Computed values

Compound; Space group; System; Functional; Remark; Result
CoPtCu; P4mm; (110) surface, 5.7 Å film; HSE06 hybrid DFT; -; "D(E) averaged from about 0.2 eV below to about 0.2 eV above EF 0.313 states/eV per atom; spin polarization ratio near the Fermi energy -26.95 %; highest spin moment of any atom 2.439 μ_B"
SrCaGe₂N₂; No. 11; -; HSE06 hybrid DFT; -; theoretical E_gap 0.00 eV
W2Nb2V3CrC6; Pm; -; HSEsol; -; theoretical E_gap 0.00 eV
Mg₂PtS₄; No. 74; -; MACE-MPA-0 (machine-learned potential); -; "G_VRH 21.08 GPa; Hill-averaged Young's modulus 56.99 GPa; highest phonon frequency at q = 0 for the cell used in the calculation 385.0 cm^-1; Poisson's ratio (Voigt–Reuss–Hill average) 0.352; polycrystalline longitudinal sound velocity 4.649 km s⁻¹; transverse wave speed cT in a polycrystalline solid 2.221 km s⁻¹"
PbSbO₂I; -; (110) film, thickness ≈ 11 Å, indices referred to the ordered cell, Cl substituted for the outermost I; HSE06 hybrid DFT; -; E_vac − E_VBM 6.29 eV
Sc₃Ag₃Te₂Se₄; No. 12; -; DFT (PBEsol); -; E_form -0.98 eV/atom
anticotunnite magnesium silicide; -; (001) facet, d_slab = 16.0 Å; HSE06 hybrid DFT; doubtful; workfunction 3.68 eV
TiMo₂; -; (110) film, about 11 Å thick, with aluminum in place of the outermost titanium; DFT (PBEsol); -; workfunction 4.51 eV
LaAg₃Zn₂; No. 191; Ag_Zn⁰ defect, 36-atom cell, μi = μi(pure element); PET-MAD-S 1.6 (machine-learned potential); -; formation energy E_f 0.37 eV
TiVO₃; No. 148; -; r2SCAN+rVV10; -; highest spin moment of any atom 1.996 μ_B
InGaNAs; Pmc21; (110) surface, 13.2 Å film; HSE06 hybrid DFT; -; theoretical minimum vertical band gap 1.177 eV
Mn5Si3-type Zr₅Si₃; -; Bi_Zr defect (8-fold site), 10% Bi-doped; rev-vdW-DF2; -; D(E) averaged from about 0.4 eV below to about 0.4 eV above EF 0.657 states/eV per atom
wurtzite-stannite Ag₂ZnGeS₄; -; (010) facet, d_slab = 13.9 Å; vdW-DF2; doubtful: it includes the strain energy of another functional's geometry; E_surf 0.32 J m-2
ilmenite-type CuVO₃; No. 148; Pb_V defect, on 1 of 8 sublattice sites; DFT (PBEsol); -; "total spin moment per cell 1 μ_B; highest spin moment of any atom 0.172 μ_B"
Zr₃O; No. 167; Se_O defect, on 1 of 8 sublattice sites; HLE17; -; D(E) averaged from about 0.4 eV below to about 0.4 eV above EF 0.761 states/eV per atom
Hf₃Pt₂PdZnIn₂; No. 38; (010) facet, d_slab = 12.9 Å; vdW-DF-cx; -; workfunction 4.03 eV